First-principles data

formula	space group	method	E_f [eV atom⁻¹]
Ag7 Ba8 F8 K1 Te8	I-4m2	r2SCAN+rVV10	-2.2